First-principles data

r2SCAN+rVV10 gives an m-ZrO2 (-111) slab in vacuum (P21/c, 8 cation layers) (with 4 H2O taken up on each face per 44 Å² cell) (remark: not checked against measurements; some molecules are loosely bound and turn easily; sensitive to the arrangement of H) a mean bond distance from O to its 3 nearest-neighbor cations at the surface where the vacuum level is lower of 2.13 angstrom, a mean Bader charge on O atoms coordinated by 3 cations on the lower-vacuum-level face of -1.32 e, a mean bond distance from O to its 4 nearest-neighbor cations at the surface where the vacuum level is lower of 2.20 angstrom, a mean Bader charge on O atoms coordinated by 4 cations on the lower-vacuum-level face of -1.36 e, a ⟨d(OH–cation)⟩ for OH bound to 1 cation (lower-vacuum-level surface) of 2.17 angstrom and an average Bader charge of OH bonded to 1 cation on the surface with the lower vacuum level of -0.69 e.